formula & symmetry & functional & remark & result \\
\hline
MgPd5P & P4/mmm & DFT (r2SCAN) & metallic, and in good metals electrons carry most of the heat & κ$_{el}$ at room temperature from the Wiedemann–Franz relation 66 W m⁻¹ K⁻¹; B/G 2.61; P-wave velocity V$_P$ 5.11 km/s; speed of sound (transverse waves) 2.57 km/s; mean sound velocity v$_m$ 2.88 km/s; Debye temperature 348 K; minimum lattice thermal conductivity κ$_{min}$ 0.93 W m⁻¹ K⁻¹ \\
La$_2$RhN$_3$ (lanthanum rhodium nitride) & Immm, no. 71 & DFT (r2SCAN) & metallic, and in good metals electrons carry most of the heat & κ$_{el}$ at room temperature from the Wiedemann–Franz relation 41 W m⁻¹ K⁻¹; B/G 1.92; P-wave velocity V$_P$ 5.97 km/s; speed of sound (transverse waves) 3.31 km/s; mean sound velocity v$_m$ 3.68 km/s; Debye temperature 440 K; minimum lattice thermal conductivity κ$_{min}$ 1.1 W m⁻¹ K⁻¹ \\
Ti2Pd2Cu2InAl & P-4m2 & DFT (r2SCAN) & metallic, and in good metals electrons carry most of the heat & κ$_e$ at room temperature (Wiedemann–Franz, PBEsol) 17 W m⁻¹ K⁻¹; B/G 3.22; P-wave velocity V$_P$ 5.19 km/s; speed of sound (transverse waves) 2.43 km/s; mean sound velocity v$_m$ 2.74 km/s; Debye temperature 331 K; minimum lattice thermal conductivity κ$_{min}$ 0.92 W m⁻¹ K⁻¹ \\
YTaC$_2$ (yttrium tantalum carbide) & R$\bar{3}$m, no. 166 & DFT (r2SCAN) & metallic, and in good metals electrons carry most of the heat & κ$_{el}$ at room temperature from the Wiedemann–Franz relation 19 W m⁻¹ K⁻¹; B/G 1.34; P-wave velocity V$_P$ 6.90 km/s; speed of sound (transverse waves) 4.22 km/s; mean sound velocity v$_m$ 4.66 km/s; Debye temperature 588 K; minimum lattice thermal conductivity κ$_{min}$ 1.5 W m⁻¹ K⁻¹ \\